First-principles data

[DFT-r2SCAN] orthorhombic Y12Co5Ga intermetallic (Immm): net spin moment = 0.00 μ_B/atom
[DFT-r2SCAN] hexagonal Cr2GaC (chromium gallium carbide) (P63/mmc): calculated density = 6.50 g/cm3, formation energy with respect to competing phases = -36 meV atom⁻¹, atomisation energy per atom = 4.46 eV per atom, DOS(E_F) = 0.37 per eV per atom; vs expt.: density 6.81 g/cm³ (theoretical density from lattice parameters)
[DFT-r2SCAN] monoclinic La2Ru2Sn intermetallic (C2/c): calculated density = 8.37 g/cm3, formation energy with respect to competing phases = 34 meV atom⁻¹, atomisation energy per atom = 5.22 eV per atom, DOS(E_F) = 0.34 per eV per atom
[DFT-r2SCAN] tetragonal BaAg12 intermetallic (I4/mmm): net spin moment = 0.00 μ_B/atom